A (11-20) slab of Rb3HCl2 (P-3m1) (9.0 Å film) was studied in DFT-PBEsol, where its E_vac − E_CBM equals 1.02 eV.
Within DFT-HSE06, Pb8Se5STe2 (F222) is found to have a ρ of 8.008 g/cc, a nearest-neighbor distance averaged over all atoms of 3.076 Å, a unit-cell parameter a of 8.807 Å, a cell length b of 12.47 Å, a c-axis length of 17.67 Å and an average distance from Se to its 6 nearest neighbors of 3.108 Å.
Ge_As in BaZrAs2O8 (C2/m) (1 in 8) was studied in DFT-HSE06, where its theoretical largest energy gap near the Fermi level equals 3.286 eV, its theoretical ε(lowest unoccupied) − ε(highest occupied) equals 2.598 eV, its net μ_spin per cell equals 1 Bohr magnetons and its maximum local spin moment equals 0.795 Bohr magnetons.
Within DFT-PBEsol, a slab model of the (100) surface of ScNiSn (about 10 Å thick, with Si for the outermost Sn) is found to have a density of electronic states g(E) within roughly 0.2 eV on either side of the Fermi level of 0.578 states/eV per atom.